r²SCAN gives the (112) surface plane of C4RhSc3 (space group No. 71) (C termination above Sc) a surface energy of 1.5 J/m2.
r²SCAN predicts that the (101) surface of NiCu2Zn5 (space group I4/mmm) (ending in half a plane of Zn over Zn and Cu) has a surface energy of 1.5 J/m2.
r²SCAN predicts that the (111) surface plane of CuNbRh2 (space group No. 123) (CuNbRh2 termination above CuNbRh2) has a surface energy of 2.1 J/m2.
r²SCAN+U gives the (110) surface plane of O4TiV (space group No. 12) (O termination above O and V) a surface energy of 0.9 J/m2.